{"compound": "hydrogenated amorphous SiC with 42 atomic percent hydrogen (simulated as Si40C44H60)", "system": "one HCl molecule, at one cell's bottleneck, in a ring of 9 Si and 9 C atoms, centred 1.59 Å from the nearest atom of the undisturbed glass, closest contact H to H 1.17 Å", "method": "PBE0-D3(BJ) on r²SCAN+rVV10 geometries", "remark": "not checked against measurements; the glass is a bond-switching model; for the intact gas, which may also react with the glass; a lower path may be missing", "barrier to permeation (highest point of the easiest path through the glass, relative to the free gas) [eV]": 2.44, "barrier to diffusion (highest point of the easiest path through the glass, relative to the lowest site) [eV]": 2.69}
{"compound": "BPSG (Si28B6P4O75 model, Si:B:P = 14:3:2)", "system": "one Cl2 molecule", "method": "r²SCAN+rVV10", "remark": "not checked against measurements; the glass is a bond-switching model; in some cells a lower path may be missing", "barrier to permeation (highest point of the easiest path through the glass, relative to the free gas, median over 5 cells) [eV]": 1.40, "barrier to permeation with zero-point energy (highest point of the easiest path through the glass, relative to the free gas, median over 5 cells) [eV]": 1.45, "barrier to diffusion (highest point of the easiest path through the glass, relative to the lowest site, median over 5 cells) [eV]": 1.76, "barrier to diffusion with zero-point energy (highest point of the easiest path through the glass, relative to the lowest site, median over 5 cells) [eV]": 1.77}
{"compound": "methyl-terminated OSG (SiCOH) with Me/Si ≈ 0.33 (Si30C10O55H30 cell)", "system": "one NH3 molecule, at one cell's bottleneck, centred 1.25 Å from the nearest atom of the undisturbed glass, closest contact H to O 2.10 Å", "method": "r²SCAN+rVV10", "remark": "not checked against measurements; the glass is a bond-switching model; a lower path may be missing", "barrier to permeation (highest point of the easiest path through the glass, relative to the free gas) [eV]": 0.33, "barrier to diffusion (highest point of the easiest path through the glass, relative to the lowest site) [eV]": 0.77, "zero-point correction to the barrier to permeation [eV]": 0.08}
{"compound": "normal-density amorphous SiO2 generated by bond switching", "system": "one H2O molecule, at one cell's bottleneck, in a ring of 8 Si and 8 O atoms, centred 2.4 Å from the nearest atom of the undisturbed glass, closest contact H to O 1.85 Å", "method": "r²SCAN on r²SCAN+rVV10 geometries", "remark": "not checked against measurements; the glass is a bond-switching model", "barrier to permeation (highest point of the easiest path through the glass, relative to the free gas) [eV]": 0.18, "barrier to diffusion (highest point of the easiest path through the glass, relative to the lowest site) [eV]": 0.55}
{"compound": "amorphous SiO2 with one OH group per six Si atoms (Si36O75H6 model)", "system": "one He atom", "method": "r²SCAN+rVV10", "remark": "not checked against measurements; the glass is a bond-switching model", "barrier to permeation (highest point of the easiest path through the glass, relative to the free gas, median over 5 cells) [eV]": 0.22, "barrier to permeation with zero-point energy (highest point of the easiest path through the glass, relative to the free gas, median over 5 cells) [eV]": 0.27, "barrier to diffusion (highest point of the easiest path through the glass, relative to the lowest site, median over 5 cells) [eV]": 0.27, "barrier to diffusion with zero-point energy (highest point of the easiest path through the glass, relative to the lowest site, median over 5 cells) [eV]": 0.30}
{"compound": "organosilicate glass (SiCOH) with two methyl groups to three Si (modelled as Si27C18O45H54)", "system": "one triplet O2 molecule, at one cell's bottleneck, centred 1.87 Å from the nearest atom of the undisturbed glass, closest contact O to H 2.54 Å", "method": "r²SCAN+rVV10", "remark": "not checked against measurements; the glass is a bond-switching model; the search can miss sites where the gas takes an electron or reacts; what the saddle joins is unconfirmed", "barrier to permeation (highest point of the easiest path through the glass, relative to the free gas) [eV]": -0.07, "barrier to diffusion (highest point of the easiest path through the glass, relative to the lowest site) [eV]": 0.15, "zero-point correction to the barrier to permeation [eV]": 0.02}
{"compound": "hydrogen-free silicon oxycarbide glass with 9 atomic percent carbon (simulated as Si42C10O64)", "system": "one HCl molecule", "method": "rev-vdW-DF2 on r²SCAN+rVV10 geometries", "remark": "not checked against measurements; the glass is a bond-switching model; for the intact gas, which may also react with the glass; in some cells the top is approximate, as no saddle converged", "barrier to permeation (highest point of the easiest path through the glass, relative to the free gas, median over 5 cells) [eV]": 0.75, "barrier to diffusion (highest point of the easiest path through the glass, relative to the lowest site, median over 5 cells) [eV]": 1.26}
{"compound": "Si36F8O68 model of FSG (SiOF) containing 7 atom % F", "system": "one Xe atom, at one cell's bottleneck, in a ring of 11 Si and 11 O atoms, centred 1.55 Å from the nearest atom of the undisturbed glass, closest contact Xe to F 2.80 Å", "method": "rev-vdW-DF2 on r²SCAN+rVV10 geometries", "remark": "not checked against measurements; the glass is a bond-switching model", "barrier to permeation (highest point of the easiest path through the glass, relative to the free gas) [eV]": 2.17, "barrier to diffusion (highest point of the easiest path through the glass, relative to the lowest site) [eV]": 2.39}
{"compound": "a-SiN:H with 20 at.% H (Si44N62H26 model)", "system": "one Xe atom, at one cell's bottleneck, in a ring of 8 Si and 8 N atoms, centred 1.27 Å from the nearest atom of the undisturbed glass, closest contact Xe to H 2.46 Å", "method": "r²SCAN on r²SCAN+rVV10 geometries", "remark": "not checked against measurements; the glass is a bond-switching model", "barrier to permeation (highest point of the easiest path through the glass, relative to the free gas) [eV]": 5.75, "barrier to diffusion (highest point of the easiest path through the glass, relative to the lowest site) [eV]": 4.33}
{"compound": "hydrogenated a-Si containing 10 atomic percent hydrogen (represented by H12Si108)", "system": "one CO molecule, at one cell's bottleneck, in a ring of 11 Si atoms, centred 1.27 Å from the nearest atom of the undisturbed glass, closest contact C to H 2.22 Å", "method": "r²SCAN on r²SCAN+rVV10 geometries", "remark": "not checked against measurements; a learned potential made the glass; for the intact gas, which may also react with the glass; the gas is partly an ion, which semilocal DFT favours", "barrier to permeation (highest point of the easiest path through the glass, relative to the free gas) [eV]": 2.46, "barrier to diffusion (highest point of the easiest path through the glass, relative to the lowest site) [eV]": 1.96}
{"compound": "amorphous sp²-bonded BN", "system": "one H2 molecule", "method": "r²SCAN+rVV10", "remark": "not checked against measurements; the glass is a bond-switching model; for the intact gas, which may also react with the glass; in some cells the gas reacts beyond the saddle", "barrier to permeation (highest point of the easiest path through the glass, relative to the free gas, median over 5 cells) [eV]": 1.35, "barrier to permeation with zero-point energy (highest point of the easiest path through the glass, relative to the free gas, median over 5 cells) [eV]": 1.50, "barrier to diffusion (highest point of the easiest path through the glass, relative to the lowest site, median over 5 cells) [eV]": 1.53, "barrier to diffusion with zero-point energy (highest point of the easiest path through the glass, relative to the lowest site, median over 5 cells) [eV]": 1.63}
{"compound": "a-C:H (36 at.% H, C96H54)", "system": "one Kr atom, at one cell's bottleneck, centred 1.49 Å from the nearest atom of the undisturbed glass, closest contact Kr to H 1.94 Å", "method": "r²SCAN+rVV10", "remark": "not checked against measurements; the glass is a bond-switching model", "barrier to permeation (highest point of the easiest path through the glass, relative to the free gas) [eV]": 4.25, "barrier to diffusion (highest point of the easiest path through the glass, relative to the lowest site) [eV]": 4.59, "zero-point correction to the barrier to permeation [eV]": 0.03}